Calculated properties

The (110) face of NiFe$_{2}$ [Cmme, orthorhombic] (3.5 Å thick film) was studied in DFT (PBEsol) (remark: doubtful: the cell's symmetry or starting geometry may have kept it from a lower structure), where its γ$_{surf}$ equals 2.8 J/m2.
Within DFT (PBE), the (100) face of Si$_{2}$CGe [Pmn2$_{1}$, orthorhombic] (8.5 Å thick film) is found to have an ionization energy of 4.9 eV.
A neutral Al interstitial in In4AlPAs4 [Cm] (30-atom cell, from the pure elements) was studied in WC (remark: doubtful: it includes the strain energy of another functional's geometry), where its formation energy E$_{f}$ equals 2.4 eV.
The (100) face of SrCl$_{2}$ (strontium chloride) [Pnnm, orthorhombic] (9.9 Å thick film) was studied in HSE06@PBE, where its theoretical band-gap energy equals 6.4 eV. Experimentally, bulk SrCl2 (Fm-3m) has a band gap of 7.5 eV.